Simulation summary

Calculations on an O atom (bonded to 1 In and 3 Zn at 1.88 to 2.28 Å) in amorphous In-Zn oxide (In:Zn = 1:3) (defect-free, quenched sample 3) with r2SCAN with semicore states (remark: such values missed their lab check; a learned potential made the glass) yield an oxygen-17 quadrupolar coupling C_Q of 2.99 MHz. With PBEsol on HSE06 geometries, we obtain for the model's only O atom bonded to two Hf and one Si in the amorphous SiO2 on the channel's upper face in a stack of La-doped HfO2/SiO2 on Si(001) (remark: atoms' shifts narrowly missed their lab check; one small model of the interface) an initial-state O 1s binding-energy shift (relative to the mean line inside the amorphous SiO2 on the channel's upper face) of 0.13 eV.